AgGaP2Se6 in P-31c was studied in r2SCAN with the gap of HSE06, with independent particles, where its largest principal refractive index in the long-wavelength limit equals 3.13 and its effective single-oscillator energy equals 4.3 eV.

Tl<sub>2</sub>SiF<sub>6</sub> in P-3m1, #164 was studied in r2SCAN+rVV10, where its net magnetization equals 0.0 Bohr magnetons per atom.

Within r2SCAN+rVV10, Y<sub>4</sub>BiMgSe<sub>4</sub> in I4/m, #87 is found to have an incompressibility of 72 GPa.

Ta<sub>3</sub>Tc in P4/mmm, #123 (spin-orbit: if heavy) was studied in Ziman's formula (on r2SCAN's electron-phonon coupling, with PBEsol's spin-orbit correction), where its (1/ρ)(dρ/dT) of the phonon-limited resistivity at 300 K in r2SCAN with any SOC correction equals 0.360 % per K.